crystal  theory  remark  result
W50Cu29Ni21 amorphous alloy  DFT-r2SCAN  a learned potential made the glass  density 14.81 g/cm³; mean coordination 12.4; mean bond length 2.694 Å; formation energy 0.330 eV/atom
amorphous 55In2O3·23.3SnO2·21.7WO3  r²SCAN+rVV10  a learned potential made the glass  density 6.874 g/cm³; Young's modulus 97.5 GPa; mean coordination of the cations 5.67; mean bond length 2.103 Å; formation energy -1.87 eV/atom
a-Si0.77Ca0.23O0.674N0.73  r²SCAN+rVV10  a learned potential made the glass  density 2.823 g/cm³; Young's modulus 126 GPa; mean coordination of the cations 4.46; mean bond length 1.938 Å; formation energy -2.04 eV/atom
amorphous As34S66  DFT-r2SCAN  a learned potential made the glass  static dielectric constant 7.81
amorphous 69.3SiO2·30.7B2O3  r²SCAN with HSE06's shift  a learned potential made the glass  calculated Tauc gap 8.39 eV; refractive index at 633 nm 1.455
a-Ga6Ge5Te78Se11  r²SCAN+rVV10  a learned potential made the glass  density 5.503 g/cm³; Young's modulus 20.7 GPa; mean coordination 2.45; mean bond length 2.727 Å; formation energy 0.00873 eV/atom
a-Si16B67N17 (at.%, ρ = 2.272 g/cm³)  r²SCAN+rVV10  a learned potential made the glass  Young's modulus 199 GPa; mean coordination 4.60; mean bond length 1.797 Å; formation energy -0.0379 eV/atom; pressure -2.4 GPa
a-Ga20Ge44Se36  DFT-r2SCAN  a learned potential made the glass  static dielectric constant 18.5
amorphous 67HfO2·25SiO2·8SrO  r²SCAN+rVV10  a learned potential made the glass  density 7.271 g/cm³; Young's modulus 119 GPa; mean coordination of the cations 5.83; mean bond length 2.078 Å; formation energy -3.51 eV/atom
amorphous 75.1SiO2·10.5Al2O3·14.4GeO2  r²SCAN+rVV10  a learned potential made the glass  density 2.510 g/cm³; Young's modulus 69.4 GPa; mean coordination of the cations 3.99; mean bond length 1.658 Å; formation energy -2.82 eV/atom
a-In19Ge49Te32  r²SCAN with HSE06's shift  a learned potential made the glass  refractive index at 1550 nm 4.989
a-(HfO2)0.55(TiO2)0.2(SiO2)0.17(ZrO2)0.08  r²SCAN+rVV10  a learned potential made the glass  density 6.889 g/cm³; Young's modulus 132 GPa; mean coordination of the cations 5.88; mean bond length 2.020 Å; formation energy -3.50 eV/atom
amorphous 55HfO2·28.6SiO2·5.8Ta2O5·10.6ZrO2  DFT-r2SCAN  a learned potential made the glass  static dielectric constant 13.8
Fe83B17 amorphous alloy  DFT-r2SCAN  a learned potential made the glass  density 7.418 g/cm³; mean coordination 12.3; mean bond length 2.490 Å; formation energy 0.0452 eV/atom
amorphous Al57Ti37Ta6 oxide  DFT-r2SCAN  a learned potential made the glass  static dielectric constant 15.5
amorphous Hf83Sc17 oxide  r²SCAN+rVV10  a learned potential made the glass  density 8.608 g/cm³; Young's modulus 145 GPa; mean coordination of the cations 6.38; mean bond length 2.105 Å; formation energy -3.75 eV/atom
amorphous 21.2Ta2O5·8.5TiO2·70.3TeO2  r²SCAN+rVV10  a learned potential made the glass  density 6.112 g/cm³; Young's modulus 62.7 GPa; mean coordination of the cations 4.68; mean bond length 1.957 Å; formation energy -1.98 eV/atom
amorphous Hf44La30Zr26 oxynitride with 50% N  r²SCAN with HSE06's shift  a learned potential made the glass  calculated Tauc gap 3.12 eV; refractive index at 633 nm 2.475
a-Si0.66B0.34O1.495N0.223  DFT-r2SCAN  a learned potential made the glass  static dielectric constant 4.04
amorphous As23Se77  DFT-r2SCAN  a learned potential made the glass  static dielectric constant 8.90
amorphous 64.3SiO2·9.9Al2O3·18.7ZrO2·7Na2O  r²SCAN+rVV10  a learned potential made the glass  density 2.850 g/cm³; Young's modulus 70.7 GPa; mean coordination of the cations 4.52; mean bond length 1.868 Å; formation energy -3.06 eV/atom
a-Mg0.63Si0.37O1.212N0.105  DFT-r2SCAN  a learned potential made the glass  calculated gap with tail states 3.56 eV
a-Ge30Te9Se61  DFT-r2SCAN  a learned potential made the glass  static dielectric constant 9.35
a-Ge28Te60Se12  DFT-r2SCAN  a learned potential made the glass  static dielectric constant 23.9